DFT results

LDA gives a neutral Cd-site vacancy (V_Cd) in SnCdCa [P31m, #157] (27-site supercell) (remark: doubtful) a density of states N(E) averaged over approximately EF ± 0.4 eV of 0.253 states/eV per atom.

GGA-PBE gives neutral antisite Cu on the Ru sublattice (Cu_Ru) in Al4CuRu [P4/mmm, #123] (24-site supercell) a density of states N(E) averaged over approximately EF ± 0.4 eV of 0.363 states/eV per atom.

GGA-PBEsol gives V substituting for W (next to 2 Re and 6 W) in W6Re [C2/m] (4.17% V) a density of states N(E) averaged over approximately EF ± 0.4 eV of 0.609 states/eV per atom.

GGA-PBE gives W on the Mo site (W_Mo) in MoTiN2 [P6_3/mmc, #194] (1 out of 8) a density of states N(E) averaged over approximately EF ± 0.4 eV of 0.531 states/eV per atom.

GGA-PBE predicts that Al4CuTi [I-4m2, #119] has a density of states N(E) averaged over approximately EF ± 0.4 eV of 0.448 states/eV per atom.

GGA-PBEsol predicts that Y substituting for Ba in ThCr2Si2-type BaPd2As2 [I4/mmm] (1 in 5) has a density of states N(E) averaged over approximately EF ± 0.4 eV of 0.425 states/eV per atom.

GGA-PBE predicts that ordered Pd3Zn0.5Hg0.5 [P-6m2, #187] (remark: doubtful) has a density of states N(E) averaged over approximately EF ± 0.4 eV of 0.779 states/eV per atom.

GGA-PBE gives SnPbSi3Ge5 [Cm] a density of states N(E) averaged over approximately EF ± 0.4 eV of 0.096 states/eV per atom and an E_mix (ref. Sn2Si3Ge5 and Pb2Si3Ge5, both Cm) of 1.837 meV/atom.

GGA-PBEsol gives a neutral Re-site vacancy (V_Re) in hexagonal ReB2 (24-site supercell) a density of states N(E) averaged over approximately EF ± 0.4 eV of 0.360 states/eV per atom.

LDA gives Fe on the Pt site (Fe_Pt) in PtRhO4 [Cmmm, #65] (1 out of 4) a density of states N(E) averaged over approximately EF ± 0.4 eV of 0.628 states/eV per atom, a spin polarization near the Fermi level of 1.54 %, a total magnetization of the cell of 1.586 μ_B and a largest on-site spin moment of 1.354 μ_B.

GGA-PBE predicts that Ni on the Cu site (Ni_Cu) in S phase (Al2CuMg) (doped with 12.5% nickel) has a density of states N(E) averaged over approximately EF ± 0.4 eV of 0.289 states/eV per atom.

r²SCAN gives a neutral Ta-site vacancy (V_Ta) in TaBaO3 [Pm-3m, #221] (35-site supercell) (remark: doubtful: the average over energy may be far from the value at the Fermi level itself, and can even change the other way) a density of states N(E) averaged over approximately EF ± 0.4 eV of 0.173 states/eV per atom.